Within DFT-HSE06, MgZn3Ga2P2N8 (space group P1) is found to have a formation energy of -0.6 eV/atom.
Within MACE-MPA-0 (machine-learned potential), ScZr3O (space group Pm-3m) is found to have a Voigt–Reuss–Hill shear modulus of 57.51 GPa, an E_Hill of 146.1 GPa, an elastic modulus C11 of 154.0 GPa, an elastic modulus C12 of 81.63 GPa, an elastic modulus C44 of 78.48 GPa and a Poisson's ratio (Hill) of 0.270.
Ba2CaRuO6 (space group Fm-3m) was studied in DFT-PBEsol (remark: not the ground state; without LO-TO splitting), where its maximum zone-center phonon frequency (no LO-TO splitting) equals 759 cm⁻¹.
Within DFT-PBEsol, Ta2RuRhCo2Al2 (space group P-4m2) is found to have an a of 4.256 Å, a cell parameter along the c axis of 6.067 Å, a density of 11.14 g cm⁻³, a mean nearest-neighbour distance of 2.608 Å and an average nearest-neighbor distance around Ta (CN = 8) of 2.613 Å.